{"compound": "Nd2CrN3", "space_group": "Immm", "method": "r²SCAN", "cell volume per atom [Å^3/atom]": 14}
{"compound": "CoLa2Si3", "space_group": "No. 191", "method": "r²SCAN", "cell volume per atom [Å^3/atom]": 21}
{"compound": "S6SnTe2", "space_group": "No. 148", "method": "r²SCAN+rVV10", "cell volume per atom [Å^3/atom]": 26}
{"compound": "InNi2SbTi2", "space_group": "No. 160", "method": "r²SCAN", "cell volume per atom [Å^3/atom]": 17}
{"compound": "CNTi2", "space_group": "No. 166", "method": "GGA-PBE", "cell volume per atom [Å^3/atom]": 10}
{"compound": "H2IKSe", "space_group": "No. 51", "method": "rev-vdW-DF2", "cell volume per atom [Å^3/atom]": 31}
{"compound": "Li3LuO3", "space_group": "P21/c", "method": "HSEsol", "cell volume per atom [Å^3/atom]": 10}
{"compound": "Ca2IIrNi", "space_group": "No. 187", "method": "r²SCAN", "cell volume per atom [Å^3/atom]": 25}